DFT results

* alpha-Al2O3 (R-3c), Ge on Al's site next to a vacancy of Al, charge +1, spin 3/2, about C3 symmetry, nucleus: Al with 6 O at 1.79 to 2.04 Å, 1.94 Å from the atom with the most spin, mean of 3 alike: PBEsol on HSE06 geometries (remark: a state with opposed spins is lower; the ground state is unsure; the sign means little, as η is near 1) e²qQ/h of ²⁷Al 2.58 MHz
* elementary step CH3C* + O* → CH2C* + OH* on Cu(111): harmonic transition-state theory on RPBE//rev-vdW-DF2 log10 of the site-normalized forward rate constant in s⁻¹ at unit coverages, 200 °C 3.9, log10 of the site-normalized forward rate constant in s⁻¹ at unit coverages, 300 °C 5.4, log10 of the site-normalized forward rate constant in s⁻¹ at unit coverages, 400 °C 6.5, base-10 logarithm of the per-site reverse rate constant in s⁻¹ at 300 °C and unit coverages 3.6
* amorphous oxide with a metal composition of In:Ga:Zn = 10:1:1, O atom (bonded to 4 In; 2.77 Å from the defect) at an O vacancy (charge +2; the missing O was bonded to 2 In, 1 Ga and 1 Zn; nearest metals Zn at 1.9 Å, In at 2.3 Å, In at 2.5 Å, Ga at 2.5 Å and Ga at 3.6 Å): LAK on r2SCAN geometries (remark: such values missed their lab check; a learned potential made the glass) ¹⁷O quadrupole coupling constant (C_Q) 1.65 MHz
* amorphous InGaZnO4, O atom (bonded to 1 In and 3 Ga; 2.62 Å from the defect) at an O vacancy holding two H (charge +2; as one H on metal and a hydroxyl; the missing O was bonded to 2 In, 1 Ga and 1 Zn; nearest metals In at 2.0 Å, Zn at 2.1 Å, Ga at 2.3 Å, In at 2.8 Å and Zn at 3.2 Å): DFT-r2SCAN (remark: such values missed their lab check; a learned potential made the glass) ¹⁷O quadrupole coupling constant (C_Q) 2.58 MHz, asymmetry η_Q of the quadrupole coupling tensor 0.68
* monoclinic HfO2(010) between Pt(111) electrodes, model's only Pt atom bonded to nine Pt and two Hf in the electrode in a stack: PBEsol on r2SCAN geometries (remark: atoms' shifts narrowly missed their lab check; one small model of the interface) Pt 4f ΔBE (initial state, ref. mean line inside the electrode) -0.53 eV
* polar orthorhombic (Pca21) Hf0.5Zr0.5O2 with Ca on 3.12% of the cation sites and compensating vacancies on 1.56% of the O sites, (111) film at -2% biaxial strain, one quasi-random Zr16Hf15CaO63 cell, uniform polarization reversal with oxygen crossing the cation planes, through Pbcm: r2SCAN+rVV10 transition-state volume per cation 32.40 Å^3, calculated band-gap energy (at the transition state) 3.7 eV
* amorphous SiO2 with 4.1 Si-CH3 per nm², C atom (in C5H8O2; bonded to O and 3 C; C-O 1.42 Å, C-C 1.49 to 1.52 Å) of reacted acetylacetone (enol) (turned into C6H11O2 (with CH3 from the slab, on Si)), coverage 0.69 per nm²: PBEsol ΔSCF on r2SCAN+rVV10 geometries (remark: its lab check passed, but had no case like this; one small patch, and a learned potential made the glass; other products may be lower) C 1s core ionization energy (relative to the vacuum level of the surface with no adsorbate, calibrated using one experimental peak) 291.41 eV
* OH- and H-passivated Si(100)-2×1 (one of each per dimer, OH lining one side of the row and H the other), N atom (in C11H24N3Zr; bonded to 2 C and Zr; accepting an H bond from O; one of 2 alike) of reacted ZrCp(NMe2)3 (turned into C11H24N3Zr (with H from the slab, on O)), θ = 0.85 nm⁻²: r2SCAN on r2SCAN+rVV10 geometries (remark: other products may be lower) atoms-in-molecules (AIM) charge on N in the ground state -1.27 e, Bader atomic charge q(N) in the core-hole final state, hole charge counted -1.21 e, gain in QTAIM electron population of the adsorbate due to the core hole (exaggerates the charge transfer) 0.17, initial-state N 1s CLS range over like atoms (max − min) 0.25 eV
* formation of [MoO3(C2H4NO2)(C2H5NO2)]⁻ and H2O from [MoO3(C2H4NO2)(H2O)]⁻ and C2H5NO2 in aqueous media, ligand, in any protonation state: glycinate: PBE0-D3(BJ)/SMD//B3LYP-D4 with no outer waters (remark: not checked against measurements, and ωB97M-V/SMD's mean absolute error on binding constants is 8.1 log units) logarithm of the equilibrium constant (log_10 K) at 25 °C 1.5
* amorphous oxide with a metal composition of In:Ga:Zn = 3:1:2, O atom (bonded to 2 In and 1 Ga; 2.81 Å from the defect) at an O vacancy (charge +2; the missing O was bonded to 1 In, 1 Ga and 2 Zn; nearest metals Zn at 2.6 Å, Zn at 2.9 Å, Ga at 3.1 Å, In at 3.1 Å and In at 3.4 Å): DFT-r2SCAN (remark: not checked against measurements; a learned potential made the glass; includes a lasting rearrangement of the glass; without the cell's charged background, about 0.2 eV higher per unit of positive charge; with the core hole its sign may differ) initial-state contribution to the O 1s binding energy shift from the average over O atoms in the defect-free film -0.30 eV, defect-induced initial-state shift in the O 1s binding energy of the same atom 0.08 eV
* ZnEt2 adsorbed on a free monolayer of MoS2, with one top S in 16 missing, non-dissociative adsorption, θ = 0.72 nm⁻²: RPBE-D3//r2SCAN+rVV10 (remark: not checked against measurements) adsorption energy, negative when adsorption is favourable -0.70 eV
* amorphous MgSiO3, reaction Si-O + H2O → Si-OH + H-O of one molecule with one Si-O bond, at one 1.62 Å bond picked as typical, with the attacked Si bonded to 4 O, and the leaving O to 2 Si at an angle of 122° to the bond: r2SCAN+rVV10 (remark: barely checked against measurements; a learned potential made the glass; other bonds change too; probably about 0.2 eV too low, to judge by coupled cluster on molecules; the search is unsure in glasses with a metal; the highest of 2 saddles; includes the molecule's move from another atom, where it may react more easily; the attacked bond doesn't fully break) E_act with respect to the molecule's most favorable state next to the bond 1.69 eV